Computed values

compound & symmetry & system & theory & result \\
\hline
In₂Nb₃HS₆ & P-3c1 & face: (0 0 1) & r2SCAN+rVV10 & mean specific surface energy of the Wulff polyhedron 0.46 J m-2; Wulff area fraction of the main facet family 66 %; flatness of the crystal's equilibrium form 4.39; crystal elongation from the Wulff construction 1; Wulff shape sphericity Ψ 0.66; nanoparticle formation energy (size 5 nm) -0.905 eV per atom \\
thiospinel CuTi₂S₄ & Fd-3m & (100) facet & learned potential, on a structure that it relaxed and DFT didn't & MLIP adsorption energy of H (MLIP-relaxed structure, no DFT relaxation) 0.20 eV; OH adsorption energy from a machine learning potential (structure relaxed with that potential, not DFT) -0.36 eV; H adsorption energy minus OH adsorption energy from a machine-learned potential (geometry optimised with that potential, not DFT) 0.56 eV \\